Computed values

| Formula | Space group | Theory | Mean atomic volume [Å^3/atom] |
|---|---|---|---|
| PdAgGa2 | C2/m | r2SCAN | 16.5 |